{"formula": "Rb4CuO2I2", "sg": "Ibam", "xc": "r²SCAN+rVV10", "D_calc [g/cm^3]": 4.00, "decomposition energy (negative if stable) [meV per atom]": 57, "cohesive energy Ec [eV per atom]": 3.15}
{"formula": "Cs2S", "sg": "P6_3/mmc, #194", "xc": "HSE06+D3", "calculated bandgap [eV]": 3.01}
{"formula": "Na5EuO4", "sg": "P-42m, #111", "xc": "DFT-r2SCAN", "D_calc [g/cm^3]": 3.51, "decomposition energy (negative if stable) [meV per atom]": 189, "cohesive energy Ec [eV per atom]": 3.55}
{"formula": "ScAu4", "sg": "I4/m", "xc": "DFT-PBE", "cell volume per atom [Å³/atom]": 18.1}
{"formula": "Rb2NaScF6", "sg": "Fm-3m", "xc": "DFT-r2SCAN", "cell volume per atom [Å³/atom]": 15.7}
{"formula": "NaFeO2", "sg": "C2, #5", "case": "transition: Néel", "xc": "r²SCAN+U fit to orders", "θCW (fit to energies of magnetic configurations) [K]": -1240, "spin-wave bandwidth (total-energy mapping method) [meV]": 125, "magnon velocity vm by energy-mapping analysis [km/s]": 38.0}
{"formula": "Mn2PdGe", "sg": "P4/mmm", "xc": "DFT-r2SCAN", "D_calc [g/cm^3]": 8.10, "decomposition energy (negative if stable) [meV per atom]": 61, "cohesive energy Ec [eV per atom]": 3.91, "N(EF) [per eV per atom]": 0.54}
{"formula": "Na3Au5Ga7", "sg": "C2, #5", "case": "non-spin-polarized", "xc": "DFT-r2SCAN", "formation energy [eV per atom]": -0.29}
{"formula": "Ba2PoO4", "sg": "Cmce", "xc": "DFT-r2SCAN", "cell volume per atom [Å³/atom]": 18.8}
{"formula": "tetragonal YNbO4", "sg": "I41/a", "xc": "DFT-HSE06", "calculated minimum direct band gap [eV]": 5.64, "experimental value": "YNbO4 (C2/c): band gap 4.1 eV"}
{"formula": "Ni7O8", "sg": "Cmmm, #65", "xc": "r²SCAN+U", "calculated minimum direct band gap [eV]": 1.02}
{"formula": "MnRhGe", "sg": "Ima2, #46", "xc": "DFT-PBE", "D_calc [g/cm^3]": 8.65, "decomposition energy (negative if stable) [meV per atom]": 16, "cohesive energy Ec [eV per atom]": 4.80, "N(EF) [per eV per atom]": 0.49}
{"formula": "Zr3FeOs5", "sg": "R-3m, #166", "xc": "DFT-PBE", "D_calc [g/cm^3]": 14.28, "decomposition energy (negative if stable) [meV per atom]": 10, "cohesive energy Ec [eV per atom]": 7.65, "N(EF) [per eV per atom]": 0.92}
{"formula": "ZrTaAlB6", "sg": "P-6m2, #187", "xc": "DFT-r2SCAN", "cell volume per atom [Å³/atom]": 9.2}
{"formula": "P2S6Br2", "sg": "C2, #5", "xc": "r²SCAN+D4", "cell volume per atom [Å³/atom]": 32.5}
{"formula": "Sr3Tb2Si3O12", "sg": "Pnma, #62", "xc": "DFT-r2SCAN", "cell volume per atom [Å³/atom]": 14.0}